[r²SCAN] Ge2 Hf1 N4 in Pnma: computed direct gap E_g^dir = 2.69 eV
[r²SCAN] K5HfO3N in Pbca: net magnetic moment μ = 0.0 μB/atom
[r2SCAN+U with independent particles and r2SCAN+U's gap, at long wavelengths] O4 Si1 V2 in Fd-3m, gap: own, wavelength: 589, thickness: 500: long-wavelength refractive index (IPA) = 2.12, static birefringence Δn (IPA) = 0.012
[r²SCAN] Cu1 Mn1 P1 (0001) surface in R-3m: valence band maximum below the vacuum level = 4.4 eV
[r2SCAN+rVV10] CuHfSnO5 in P1: net magnetic moment μ = 0.0 μB/atom
[r²SCAN] Fe3 La2 Sn5 in P-1: mean atomic volume = 24 Å^3/atom
[r²SCAN] Ba1 Co2 N3 Nb1 in Pmc2_1: ΔE_f = -0.7 eV/atom
[HSE06] Cs3 Ge4 Na1 in Pnma: computed direct gap E_g^dir = 1.73 eV, computed SOC-corrected band gap = 1.71 eV, crystal density = 3.82 g/cm^3, formation energy with respect to competing phases = -3 meV atom⁻¹